Calculations on CdI2-type MgI$_{2}$ (at T = 300 K) with r2SCAN+rVV10 yield a v$_{median}$ of heat carriers along the axis of largest κ of 1.4 km/s and a median lifetime of heat-carrying phonons along the direction of highest thermal conductivity of 9.5 ps.
Calculations on monoclinic ordered WTe$_{1.5}$Se$_{0.5}$ (#6) (at T = 600 K) with r2SCAN+rVV10 yield a median group speed of heat-carrying modes in the direction of poorest heat conduction of 0.90 km/s and a κ-weighted median phonon lifetime for transport along the least conductive direction of 57 ps.
Calculations on tetragonal ThNI (#129) (at T = 300 K) with r2SCAN+rVV10 yield a v$_{median}$ of heat carriers along the axis of largest κ of 1.8 km/s and a median lifetime of heat-carrying phonons along the direction of highest thermal conductivity of 17 ps.
With DFT (r2SCAN), we obtain for orthorhombic Ga$_{3}$PSe$_{3}$ (#31) (at T = 300 K) a v$_{median}$ of heat carriers along the axis of largest κ of 1.6 km/s and a median lifetime of heat-carrying phonons along the direction of highest thermal conductivity of 23 ps.
Calculations on CsSb(PO4)2 (P-3) (at 600 K) with DFT (r2SCAN) yield a median group speed of heat-carrying modes in the direction of poorest heat conduction of 1.5 km/s and a κ-weighted median phonon lifetime for transport along the least conductive direction of 4.0 ps.
Calculations on triclinic Tl$_{2}$Te$_{3}$O$_{7}$ (#2) (at T = 300 K) with DFT (r2SCAN) yield a median group speed of heat-carrying modes in the direction of poorest heat conduction of 0.77 km/s and a κ-weighted median phonon lifetime for transport along the least conductive direction of 4.4 ps.
Calculations on tetragonal DyBi$_{2}$O$_{4}$Cl (#123) (at T = 600 K) with DFT (r2SCAN) yield a v$_{median}$ of heat carriers along the axis of largest κ of 2.0 km/s and a median lifetime of heat-carrying phonons along the direction of highest thermal conductivity of 5.2 ps.
Calculations on tetragonal Sr$_{2}$CuFeO$_{3}$S (#129) (at T = 300 K) with DFT (r2SCAN) yield a median group speed of heat-carrying modes in the direction of poorest heat conduction of 3.1 km/s and a κ-weighted median phonon lifetime for transport along the least conductive direction of 24 ps.